CdSeTeZn [R3m] | r2SCAN+rVV10 | average Bader charge of Cd 0.76 e | average Bader charge of Zn 0.66 e | average Bader charge of Te -0.60 e | average Bader charge of Se -0.81 e
C15H10Cl2O [P-1] | r2SCAN+rVV10 | average Bader charge of C 0.06 e | average Bader charge of H 0.08 e | average Bader charge of O -1.19 e | average Bader charge of Cl -0.25 e
MnSiTb [Pnma] | r2SCAN meta-GGA | average Bader charge of Tb 1.42 e | average Bader charge of Mn 0.18 e | average Bader charge of Si -1.60 e
Nb2NiS2Se4 [C2/m] | r2SCAN+rVV10 | average Bader charge of Ni 0.34 e | average Bader charge of Nb 1.79 e | average Bader charge of Se -0.57 e | average Bader charge of S -0.83 e
NTa3Ti3 [Fd-3m] | r2SCAN meta-GGA | average Bader charge of Ti 1.20 e | average Bader charge of Ta -0.59 e | average Bader charge of N -1.82 e
BaTiO3 [Amm2] | r2SCAN meta-GGA | average Bader charge of Ba 1.58 e | average Bader charge of Ti 2.29 e | average Bader charge of O -1.29 e
Ti8CrGa2 [Immm] | r2SCAN meta-GGA | average Bader charge of Ti 0.69 e | average Bader charge of Cr -1.87 e | average Bader charge of Ga -1.84 e
Cu2Ga4Hf3 [C2/m] | r2SCAN meta-GGA | average Bader charge of Hf 1.42 e | average Bader charge of Cu -0.69 e | average Bader charge of Ga -0.71 e
Sc4IrPd2Ag [R-3m] | r2SCAN meta-GGA | average Bader charge of Sc 1.60 e | average Bader charge of Ir -2.17 e | average Bader charge of Pd -1.51 e | average Bader charge of Ag -1.19 e
H5PdRb3 [P4/mbm] | r2SCAN meta-GGA | average Bader charge of Rb 0.80 e | average Bader charge of Pd -0.07 e | average Bader charge of H -0.46 e
CrSn2 [Fddd] | r2SCAN meta-GGA | average Bader charge of Cr 0.43 e | average Bader charge of Sn -0.21 e
Br6CeK2Tl [P21/c] | r2SCAN+U | average Bader charge of K 0.87 e | average Bader charge of Tl 0.70 e | average Bader charge of Ce 1.99 e | average Bader charge of Br -0.74 e
Cl8Rb3Tl4 [C2/m] | r2SCAN+rVV10 | average Bader charge of Rb 0.86 e | average Bader charge of Tl 0.81 e | average Bader charge of Cl -0.72 e
Al3Pt4SnY2 [P-4m2] | r2SCAN meta-GGA | average Bader charge of Y 1.83 e | average Bader charge of Pt -2.38 e | average Bader charge of Al 1.86 e | average Bader charge of Sn 0.28 e
F5K2Tl [Pnma] | r2SCAN meta-GGA | average Bader charge of K 0.89 e | average Bader charge of Tl 1.93 e | average Bader charge of F -0.74 e
CCrMn2 [P21/m] | r2SCAN meta-GGA | average Bader charge of Cr 0.68 e | average Bader charge of Mn 0.42 e | average Bader charge of C -1.52 e
CS3Te3Y8 [R-3m] | r2SCAN+rVV10 | average Bader charge of Y 1.60 e | average Bader charge of C -2.49 e | average Bader charge of Te -1.54 e | average Bader charge of S -1.89 e
Co3MnSi4 [R3] | r2SCAN meta-GGA | average Bader charge of Mn -0.08 e | average Bader charge of Co -0.44 e | average Bader charge of Si 0.35 e
Fe2MoO12Sr4W [P-1] | r2SCAN+U | average Bader charge of Sr 1.63 e | average Bader charge of Fe 1.90 e | average Bader charge of W 3.16 e | average Bader charge of Mo 2.39 e | average Bader charge of O -1.32 e
PrPdIn [P-62m] | r2SCAN meta-GGA | average Bader charge of Pr 1.47 e | average Bader charge of Pd -1.26 e | average Bader charge of In -0.20 e
Bi2Li3Se6Y [C2/m] | r2SCAN meta-GGA | average Bader charge of Li 0.91 e | average Bader charge of Y 1.97 e | average Bader charge of Bi 1.19 e | average Bader charge of Se -1.18 e
Ag2Cl4Ni [Cmmm] | r2SCAN+U | average Bader charge of Ag 0.63 e | average Bader charge of Ni 1.18 e | average Bader charge of Cl -0.61 e
Co3NiTe8 [R-3m] | r2SCAN+rVV10 | average Bader charge of Ni 0.04 e | average Bader charge of Co 0.10 e | average Bader charge of Te -0.04 e
dibarium titanate [P21/c] | r2SCAN meta-GGA | average Bader charge of Ba 1.58 e | average Bader charge of Ti 2.14 e | average Bader charge of O -1.33 e